r²SCAN gives Al₄CoLa₂Ge₂ (space group No. 139) a density of states at the Fermi level of 0.27 per eV per atom. r2SCAN+rVV10 predicts that C₁₆H₁₀AuN₆NaS₆ (space group No. 14) has a Bader volume averaged over Na sites of 8.4 Å3, a Bader volume averaged over Au sites of 22.5 Å3, a Bader volume averaged over C sites of 10.0 Å3, a Bader volume averaged over N sites of 18.3 Å3, a Bader volume averaged over H sites of 6.4 Å3 and a Bader volume averaged over S sites of 26.6 Å3. r2SCAN+rVV10 shifted to the HSE06 gap gives C₂H₅N₃S₂ (space group No. 4) a refractive index n at 34° from [100] (λ = 589 nm) of 1.74, a principal index of refraction at λ = 589 nm with vibration direction 16° from c of 2.11 and an index of refraction along b at a wavelength of 589 nm of 2.29. r²SCAN predicts that Al₃ScTh₂ (space group No. 194) has a V_zz at the Th nucleus of 4.64 ×10²¹ V/m², a Th-site field-gradient asymmetry parameter of 0.00, a modulus of the thorium nuclear quadrupole coupling e²Qq/h of 349 MHz, a Th NQR frequency ν_NQR (highest line) of 105 MHz, a V_zz at the Sc nucleus of 0.46 ×10²¹ V/m² and a Sc-site field-gradient asymmetry parameter of 0.00. r²SCAN predicts that PtY (space group No. 63) has a Pt–Pt nearest-neighbor distance of 2.88 Å and an Y–Pt nearest-neighbor distance of 2.89 Å. r²SCAN gives Zr₃Hf₅N₂ (space group No. 72) a Bader volume averaged over Hf sites of 21.4 Å3, a Bader volume averaged over Zr sites of 18.0 Å3 and a Bader volume averaged over N sites of 12.1 Å3. r²SCAN predicts that PtCoLa₂C (space group No. 123) has a Co–C nearest-neighbor distance of 1.81 Å, a La–C nearest-neighbor distance of 2.65 Å and a La–Pt nearest-neighbor distance of 3.21 Å. r2SCAN+rVV10 gives Bi₃Ag (space group No. 44) a formation energy from the elements of 0.16 eV per atom. r²SCAN gives ScAgP₂O₇ (space group No. 14) a Bader volume averaged over Ag sites of 20.5 Å3, a Bader volume averaged over Sc sites of 8.3 Å3, a Bader volume averaged over P sites of 2.8 Å3 and a Bader volume averaged over O sites of 15.1 Å3. r2SCAN+rVV10 predicts that AuCuRb₄As₂ (space group No. 12) has a formation energy from the elements of -0.50 eV per atom. r²SCAN predicts that Sn₂ZnAgSr (space group No. 119) has an Ag–Sn nearest-neighbor distance of 2.77 Å, a Zn–Sn nearest-neighbor distance of 2.77 Å and a Sr–Sn nearest-neighbor distance of 3.56 Å. r2SCAN+rVV10 shifted to the HSE06 gap predicts that C₉H₁₅N₅O₃ (space group No. 2) has a photon energy at which the direct absorption coefficient reaches 1 μm⁻¹ of 3.96 eV, a theoretical excess of the optical onset over the energy gap of 0.92 eV, a photon energy at which the direct absorption coefficient reaches 10 μm⁻¹ of 4.05 eV, a direct absorption coefficient at 589 nm of 0.00 per μm and an ideal PCE at 0.5 μm absorber thickness (direct transitions only) of 1.0 %. r2SCAN+rVV10 predicts that YBaKBr₆ (space group No. 163) has a V_zz at the K nucleus of 0.59 ×10²¹ V/m², a K-site field-gradient asymmetry parameter of 0.00, a modulus of the potassium nuclear quadrupole coupling e²Qq/h of 0.865 MHz, a K NQR frequency ν_NQR (highest line) of 0.433 MHz, a V_zz at the Ba nucleus of 5.36 ×10²¹ V/m² and a Ba-site field-gradient asymmetry parameter of 0.00. r2SCAN+rVV10 gives AgRbSeCl₆ (space group No. 149) an energy above the convex hull of 84 meV per atom, an energy of cohesion of 2.53 eV per atom and a crystallographic density D_x of 2.95 g/cm^3. r²SCAN predicts that NbNaSe₂ (space group No. 194) has an elastic constant C11 of 140 GPa, an elastic constant C12 of 42.4 GPa, an elastic constant C13 of 33.8 GPa, an elastic constant C33 of 119 GPa and an elastic constant C44 of 39.4 GPa. r²SCAN predicts that PtPd₃Ge₂ (space group No. 72) has a bulk resistivity times mean free path along the axis where the product is largest of 51.0 ×10⁻¹⁶ Ω m². r2SCAN shifted to the HSE06 gap gives AgY₂F₇ (space group No. 166) a photon energy at which the direct absorption coefficient reaches 1 μm⁻¹ of 5.95 eV, a theoretical excess of the optical onset over the energy gap of 1.25 eV, a photon energy at which the direct absorption coefficient reaches 10 μm⁻¹ of 7.39 eV, a direct absorption coefficient at 589 nm of 0.00 per μm and an ideal PCE at 0.5 μm absorber thickness (direct transitions only) of 0.0 %. r²SCAN gives Au₂BaSi₂ (space group No. 139) a plasma frequency ω_p of 5.56 eV, an rms electron group velocity at E_F of 8.35 ×10⁵ m/s, a ρ_0λ product of 13.6 ×10⁻¹⁶ Ω m², a lowest plasma frequency ω_p of 5.27 eV, a max. plasma freq. of 6.11 eV and a product of bulk resistivity and mean free path (ρ_0λ) along the optimal axis of 11.6 ×10⁻¹⁶ Ω m². r²SCAN gives AlGaCoFe (space group No. 119) an absorptive part of the interband relative permittivity at 3 eV of 11 and an absorptive part of the interband relative permittivity at 5 eV of 10. r²SCAN predicts that Na₂PtSe₂O₆ (space group No. 12) has a formation energy from the elements of -1.14 eV per atom. r²SCAN predicts that AlIr₅Sc₄ (space group No. 123) (remark: metallic, and in good metals electrons carry most of the heat) has a ratio of bulk to shear moduli (K/G) of 2.26, a longitudinal acoustic velocity of 5.01 km/s, a speed of sound (transverse waves) of 2.64 km/s, a mean sound velocity v_m of 2.96 km/s, a Debye temperature θ_D of 350 K and a minimum lattice thermal conductivity of 0.91 W/(m K). r²SCAN gives ZnRhRuZr (space group No. 47) (remark: metallic, and in good metals electrons carry most of the heat) a κ_e (Wiedemann–Franz, 300 K) of 41 W/(m K), a ratio of bulk to shear moduli (K/G) of 2.48, a longitudinal acoustic velocity of 5.47 km/s, a speed of sound (transverse waves) of 2.80 km/s, a mean sound velocity v_m of 3.14 km/s, a Debye temperature θ_D of 378 K and a minimum lattice thermal conductivity of 1.0 W/(m K). r2SCAN+rVV10 gives CuInCl4 (space group I-4) an atomic volume of 25.1 Å³ per atom. r²SCAN gives potarite (PdHg) (space group P4/mmm) a reflectance at 450 nm of 51 %, a reflectance at 550 nm of 50 %, a reflectance at 633 nm of 51 % and a reflectance at 650 nm of 53 %.